Simulation summary

Q: What does r2SCAN+rVV10 give for GaInZnSe4 [I-4]?
A: The formation energy is -0.75 eV per atom.

Task: estimate the rev-vdW-DF2 result for NbS2 [P-6m2].
Answer: formation energy -1.14 eV per atom
As measured, NbS2 (phase not stated) has a formation enthalpy of -356 kJ/mol (298.15 K).

Task: estimate the vdW-DF3-opt2 result for Bi2Pb2Te5 [P-3m1].
Answer: formation energy -0.23 eV per atom
In the lab, it shows a formation enthalpy of -225 kJ/mol.

Q: What does r2SCAN+rVV10 give for MgZn2S3 [Cc]?
A: The formation energy is -1.18 eV per atom.

Task: estimate the DFT-r2SCAN result for La7Ir3 [P63mc].
Answer: formation energy -0.64 eV per atom

Task: estimate the DFT-r2SCAN result for Hf2S [P63/mmc].
Answer: formation energy -1.17 eV per atom

Q: What does r2SCAN+rVV10 give for BiHgAs [C2/m]?
A: The formation energy is 0.02 eV per atom.

Task: estimate the r2SCAN+rVV10 result for SnLa3Te2 [C2/c].
Answer: formation energy -1.60 eV per atom

Task: estimate the DFT-r2SCAN result for Sn7Ag24Pt [Imm2].
Answer: formation energy 0.02 eV per atom

Task: estimate the DFT-r2SCAN result for Ga2Mo3TaC2 [P3m1].
Answer: formation energy -0.23 eV per atom

Q: What does DFT-r2SCAN give for Cu2YP2 [P-3m1]?
A: The formation energy is -0.84 eV per atom.

Task: estimate the r2SCAN+rVV10 result for AlAu4Cu5 [P-1].
Answer: formation energy -0.12 eV per atom